When P4/nmm NaMgAs(101) on Cmcm InPO4(112) is calculated with r2SCAN+rVV10, the work per unit area to separate the interface into two free surfaces is 1.04 J m-2, the shortest nearest-neighbour distance across the interface is 1.95 angstrom and the interfacial dipole is -1.64 eV.
We ran r2SCAN with HSE06 band edges on the ZnO(0001)–YSb interface (remark: this method failed its lab check) and found that its barrier height Φ_Bn is -1.47 eV and its barrier height Φ_Bp is 3.97 eV.
When an In0.625Al0.375As0.5Sb0.5/GaSb heterostructure, strained to GaSb (110) is calculated with HSE06 + spin-orbit coupling, the CBM of GaSb relative to In0.625Al0.375As0.5Sb0.5 is 0.201 eV, the VBM of In0.625Al0.375As0.5Sb0.5 relative to GaSb is -0.397 eV, the theoretical energy gap of In0.625Al0.375As0.5Sb0.5 is 0.789 eV and the theoretical energy gap of GaSb is 0.593 eV.
When interfacial germanium impurity on silicon lattice sites, CoSi2(001) on Si(001), sevenfold interface (impurity sheet density 1.69×10¹⁴ cm⁻²) is calculated with r2SCAN (remark: the contact is strongly strained; an idealized interface; this method failed its lab check), the energy on the substitutional site in the interior of Si relative to the main interface site is 0.02 eV, the energy at the substitutional site in the seventh Si atomic layer relative to the main interface site is 0.02 eV, the dopant energy on the Si lattice site in the third Si atomic layer from the interface, relative to the primary interface site is 0.00 eV, the E(Si site, 2nd atomic layer of Si) − E(main interface site) is 0.14 eV, the energy on the substitutional site in the first atomic layer of Si relative to the main interface site is 0.31 eV and the site energy when replacing silicon in the interior of CoSi2, with the main interface site taken as zero is 0.69 eV.
We ran r2SCAN on the AlSb(001)–Rh interface and found that its interfacial energy is -1.78 J m-2.
We ran r2SCAN+rVV10 on Mo(110) on C-ended MoC(0001) (tungsten carbide structure) and found that its reversible work per unit area to separate the interface into two free surfaces is 8.34 J m-2, its W_ad (capped at 2γ_metal) is 6.74 J m-2, its θ_c is 0 degrees and its interface distance d_int is 1.39 angstrom.
We ran r2SCAN+rVV10 on P63/mmc MoTe2(0001) on P63/mmc InSe(0001) and found that its work per unit area to separate the interface into two free surfaces is 0.25 J m-2, its shortest nearest-neighbour distance across the interface is 3.75 angstrom and its interfacial dipole is -0.08 eV.
When a Ta(110) (Im-3m)/LaAlO3(110) (Pm-3m) junction is calculated with r2SCAN+rVV10, the shortest nearest-neighbour distance across the interface is 2.15 angstrom and the interfacial dipole is 1.99 eV.
When a Rb2O(111) (Fm-3m)/CdS(0001)A (P63mc) junction is calculated with r2SCAN+rVV10, the work per unit area to separate the interface into two free surfaces is 0.87 J m-2, the shortest nearest-neighbour distance across the interface is 2.15 angstrom and the interfacial dipole is -3.53 eV.
When Au(111) on MoO2(010) (tugarinovite structure) is calculated with r2SCAN+rVV10, the reversible work per unit area to separate the interface into two free surfaces is 0.57 J m-2, the W_ad (capped at 2γ_metal) is 0.57 J m-2, the θ_c is 122 degrees and the interface distance d_int is 2.35 angstrom.
When Al2O3 covered by Al3Re is calculated with r2SCAN (remark: a learned potential made the glass), the separated-electrode WF is 4.081 eV and the rigid work of separation is 1.826 J m-2.
When amorphous LuPO4 on 4H-SiC is calculated with dielectric-dependent PBE0 (remark: a learned potential made the glass), the theoretical gate dielectric bandgap is 8.112 eV.
We ran HSE06 + spin-orbit coupling on a Si0.1875Ge0.8125/Si heterostructure, strained to Ge (001) and found that its CBM of Si relative to Si0.1875Ge0.8125 is -0.761 eV, its VBM of Si0.1875Ge0.8125 relative to Si is 0.406 eV, its theoretical energy gap of Si0.1875Ge0.8125 is 0.824 eV and its theoretical energy gap of Si is 0.469 eV.
We ran r2SCAN+rVV10 with HSE06 band edges on Fd-3m LaNi2(100) on Cmcm Gd3NbO7(010) (remark: this method failed a lab check: a barrier's change between two metals on one substrate; 4f levels left out) and found that its barrier height Φ_Bn is 0.67 eV and its barrier height Φ_Bp is 3.59 eV.
When CuAl(11-2) (C2/m) on HfPdSn(110) (F-43m) is calculated with r2SCAN+rVV10 with HSE06 band edges (remark: this method failed a lab check: a barrier's change between two metals on one substrate), the barrier height Φ_Bn is 0.16 eV and the barrier height Φ_Bp is 0.42 eV.
We ran r2SCAN+rVV10 on a Ca3GeO(001) (Imma)/RuSb2(110) (Pnnm) junction and found that its work per unit area to separate the interface into two free surfaces is 1.44 J m-2, its shortest nearest-neighbour distance across the interface is 2.88 angstrom and its interfacial dipole is -2.18 eV.